PBE0 run on Sc5GaN6 in P4/mmm finished: calculated E_g = 1.79 eV
PBE run on Rb2AuInI6 in Fm-3m finished: density of states within about 0.2 eV of the Fermi energy = 0.236 states/eV per atom
LDA run on Cu2MnBr6, sheet, +1.5% biaxial strain in its plane finished: total magnetic moment per atom = 0.33 μB/atom
PBEsol run on Pb2TiNbO6 in P4/mmm finished: bulk modulus B_0 = 191 GPa
HSE06@PBE run on indium(II) sulfide, ultrathin sheet finished: electron affinity (EA) = 3.43 eV
PBE run on In5AlN4P2 in Cm finished: V/N = 17.9 Å3/atom
PBEsol run on TiMo2Te6, ultrathin sheet (remark: doubtful) finished: electron work function = 4.67 eV
LAK run on Pb2SSe in P4/mmm finished: energy relative to the Pmmm phase = 3.74 meV/atom
PBEsol run on CSi3 in P-4m2 finished: bulk modulus B_0 = 128 GPa
LDA run on GeC3O8 in C2 (remark: doubtful: it includes the strain energy of another functional's geometry) finished: enthalpy of formation = -1.36 eV per atom
PW91 run on chromium ditelluride, ultrathin sheet (remark: not the ground state) finished: density of states within about 0.2 eV of the Fermi energy = 0.661 states/eV per atom, near-E_F spin polarization = 70.71 %, maximum spin magnetic moment on a single atom = 2.629 μB
MACE-MPA-0 (machine-learned potential) run on Ga7AlN8 in P3m1, +2% (0001) biaxial strain, out-of-plane dimension fixed finished: E_strain = 11.68 meV/atom, mean biaxial stress (tension positive) = 7.815 GPa